DFT results

Formula & Case & Functional & Remark & Result \\
\hline
amorphous SiO2 with 4.1 OH per nm² & bis(cyclopentadienyl)dimethylhafnium adsorbed, 1.45 nm² cell & transition-state theory on ωB97M-V//r²SCAN+rVV10 & not checked against measurements; one patch of a glass that a learned potential made; the slab has a lower form & E$_a$(molecular desorption, 250 °C) in the Arrhenius rate law 1.18 eV; log10 of the rate constant for non-dissociative desorption in s⁻¹ at 150 °C 4.1; log10 of the rate constant for non-dissociative desorption in s⁻¹ at 250 °C 6.8; log10 of the rate constant for non-dissociative desorption in s⁻¹ at 350 °C 8.6; log10 of the rate constant for non-dissociative desorption in s⁻¹ at 450 °C 9.9 \\
amorphous Si$_3$N$_4$ with 4.3 NH$_2$ and 4.3 NH per 100 Å² of surface & tetrakis(ethylmethylamido)hafnium adsorbed, simulation cell cross-section 2.33 nm² & transition-state theory on rev-vdW-DF2//r²SCAN+rVV10 & not checked against measurements; one patch of a glass that a learned potential made; the slab has a lower form & E$_a$(molecular desorption, 250 °C) in the Arrhenius rate law 0.88 eV; log10 of the rate constant for non-dissociative desorption in s⁻¹ at 150 °C 10.9; log10 of the rate constant for non-dissociative desorption in s⁻¹ at 250 °C 12.9 \\
bare ruthenium(0001) & RuO4 adsorbed on a full inhibitor layer of pivalic acid (bound by tBuCOOH → C5H9O2* + ½ H2; 3.8 per nm²), simulation cell cross-section 1.57 nm² & transition-state theory on optB88-vdW//r²SCAN+rVV10 & not checked against measurements; its electronic state is in doubt; the inhibitors move aside, over an unknown barrier; with estimated vibrations & E$_a$(molecular desorption, 250 °C) in the Arrhenius rate law 4.16 eV; log10 of the rate constant for non-dissociative desorption in s⁻¹ at 150 °C -31.8; log10 of the rate constant for non-dissociative desorption in s⁻¹ at 250 °C -22.3; log10 of the rate constant for non-dissociative desorption in s⁻¹ at 350 °C -15.9 \\